First-principles data

formula	system	functional	remark	result
near-interface O vacancy in Si4O5N2/Si(001)	4.7 Å into the amorphous Si4O5N2 from interface 1, at a site bonded to 2 Si	HSE06 hybrid DFT	one site in one model; the defect moves or rebonds away from this site; its rebonding leaves an atom further out short of a bond; this method missed its lab check	transition level above valence band of Si (+1/0) 0.42 eV; transition level below conduction band of Si (+1/0) 0.70 eV; transition level above valence band of amorphous Si4O5N2 (+1/0) 2.77 eV; transition level below conduction band of amorphous Si4O5N2 (+1/0) 3.23 eV
O vacancy near the interface of a HfO2 and SiO2 bilayer on Si(110), HfO2 outermost	0.3 Å into the amorphous SiO2 from interface 2, the first interface of SiO2 with HfO2, at a site bonded to 1 Hf + 1 Si	HSE06 hybrid DFT	one site in one model; a metastable level; includes a wider rearrangement of the stack; this method missed its lab check	transition level above valence band of Si (+1/0) 0.46 eV; transition level below conduction band of Si (+1/0) 0.67 eV; transition level above valence band of amorphous SiO2 (+1/0) 4.16 eV; transition level below conduction band of amorphous SiO2 (+1/0) 3.31 eV; transition level above valence band of amorphous HfO2 (+1/0) 3.31 eV; transition level below conduction band of amorphous HfO2 (+1/0) 2.24 eV
H_i in the interfacial region of SiO2 on Si(110)	3.0 Å into the amorphous SiO2 from interface 2, bonded to 1 O at charge +1, bonded to 1 Si at charge -1	HSE06 hybrid DFT	one site in one model; one charge is only metastable; its rebonding leaves an atom further out short of a bond; the H stays a proton, with its electrons on the stack's own atoms; this method missed its lab check	transition level above valence band of Si (+1/0) 1.49 eV; transition level below conduction band of Si (+1/0) -0.36 eV; transition level above valence band of amorphous SiO2 (+1/0) 5.08 eV; transition level below conduction band of amorphous SiO2 (+1/0) 2.39 eV
Hf on the Si site near the interface of HfO2 on Si(001)	2.7 Å into the Si from interface 2, the lower (001) face of Si against HfO2, at a site bonded to 4 Si	HSE06 hybrid DFT	one site in one model; one charge is only metastable; not converged with the cell's size	transition level above valence band of Si (+1/0) -0.07 eV; transition level below conduction band of Si (+1/0) 1.19 eV; transition level above valence band of amorphous HfO2 (+1/0) 2.77 eV; transition level below conduction band of amorphous HfO2 (+1/0) 2.78 eV; transition level above valence band of Si (0/-1) 1.34 eV; transition level below conduction band of Si (0/-1) -0.22 eV
near-interface N vacancy in Si3N4/Si(111)	0.8 Å into the amorphous Si3N4 from interface 1, at a site bonded to 3 Si	TASK	one site in one model; one charge is only metastable; the same calculation in HSE06 missed its lab check	transition level above valence band of Si (+1/0) 1.04 eV